First-principles data

Q: What does PET-MAD-S 1.6+D3(BJ) (machine-learned potential) give for BaMgSbF in P4/nmm, no. 129?
A: The E_f is -2.26 eV atom⁻¹.